Simulation summary

Calculations on rhombohedral AgCs₃Rb₂Sb₂ (space group R3̄m) with rev-vdW-DF2 yield a mean atomic volume of 44 A^3/atom.
Calculations on WSi5C6 (space group P3m1) with PBEsol (remark: without LO-TO splitting) yield a highest-frequency Γ mode without LO–TO splitting of 884 cm-1.
With PBEsol, we obtain for Bi4O4TeS (space group Cmmm) (remark: doubtful: it relaxed to a cell whose proportions differ from the given one's by over 8%) an orientationally averaged effective hole mass (harmonic average) of 0.460 m_e, a Hill shear modulus of 33.30 GPa, a VRH-averaged elastic modulus E of 88.33 GPa, a frequency of the highest optical mode at Γ in the computed cell of 460.9 cm-1, a mixing energy relative to Bi₂O₂Te and Bi₂O₂S in the I4/mmm structure of 20.83 meV per atom and a Voigt-Reuss-Hill Poisson ratio ν_VRH of 0.326.
With LDA, we obtain for Cs2MoF5 (space group P4/mmm) (remark: not the ground state) a net magnetization of 0.4 Bohr magnetons per atom.
With HSE06, we obtain for orthorhombic CuIrVW (space group Pmmm) a N(E) within ~0.2 eV of E_F of 0.437 states/eV per atom, a Fermi velocity averaged over the Fermi surface of 5.752 10⁵ m/s, a Hill shear modulus of 116.9 GPa, a VRH-averaged elastic modulus E of 307.1 GPa, a Voigt-Reuss-Hill Poisson ratio ν_VRH of 0.314 and a longitudinal sound velocity v_l (polycrystalline) of 5.350 km s⁻¹.
With r²SCAN, we obtain for monoclinic Pt₅Rh (space group C2/m) a lowest Γ-point phonon frequency excluding acoustic modes (imaginary reported as negative) of 83.34 cm-1.
Calculations on orthorhombic HfS₄Sr₂ (space group Pbam) (uniaxial strain ε = +1% along [010]) with MGGAC yield a calculated energy band gap of 2.2 eV.
With HISS+SOC, we obtain for monoclinic SSe₃TaW (space group Pm) (+1.5% equibiaxial strain in (001)) a calculated energy band gap of 0.0 eV.